DFT results

We ran r²SCAN on Pb2HgSn3Se6 [C2/m] (-3% uniaxial strain along [010], other dimensions held) (remark: doubtful: two programs disagree under PBEsol) and found that its maximum distance from Sn to its first-shell neighbors is 3.435 angstrom.

We ran r²SCAN on Ca3W2N6 [I4/mmm] and found that its bulk modulus K is 152 GPa.

When AuSiAs [R3m] (+3% uniaxial strain along [11-20], other dimensions held) is calculated with TASK, the calculated E_gap is 1.42 eV.

We ran rVV10 on Ca3Ga3Ge2SbO14 [P321] and found that its calculated E_gap is 3.16 eV.

When BaZn4GeSi2 [P4/mmm] is calculated with SG4, the cell volume per atom is 18.7 Å³ per atom.

When Y2Sc2Ge2N [I4/mmm] is calculated with r²SCAN, the E_f is -1.36 eV per atom.

When Hf2Nb2VN5 [P3m1] is calculated with r²SCAN, the cell volume per atom is 10.8 Å³ per atom.

We ran r²SCAN on CdB2SiO6 [R-3] and found that its static relative permittivity is 8.8.

When ZnAu3 [Pm-3m] is calculated with HSEsol, the calculated E_gap is 0.00 eV.

When NbHfCN [I-4m2] is calculated with GGA-PBEsol, the density of states within about 0.2 eV of the Fermi energy is 0.292 states/eV per atom, the G_VRH is 194.2 GPa, the VRH Young's modulus is 474.8 GPa, the single-crystal elastic constant C11 is 659.7 GPa, the single-crystal elastic constant C12 is 113.6 GPa and the single-crystal elastic constant C13 is 110.0 GPa.

We ran HSE on In2Ga2SbAs3 [P4mm] and found that its density of states within about 0.4 eV of the Fermi energy is 0.290 states/eV per atom.

When ZrTi2CuO [I4/mcm] is calculated with r²SCAN, the density of states within about 0.2 eV of the Fermi energy is 0.845 states/eV per atom.

We ran r2SCAN+SOC on SrRhGeSi2 [I4mm] and found that its cell volume per atom is 18.7 Å³ per atom.

We ran DFT-LDA on wurtzite AlN [P63mc] (+2.25% shear strain between [0001] and [1-100]) and found that its calculated E_gap is 4.24 eV. When unstrained AlN (hexagonal, P63mc) is measured, the band gap is 6.28 eV (0 K).

We ran rVV10 on CaPdGaGe [R3m] and found that its calculated E_gap is 0.00 eV.

When BeAg2SnS4 [I-42m] is calculated with r²SCAN, the E_f is -0.53 eV per atom.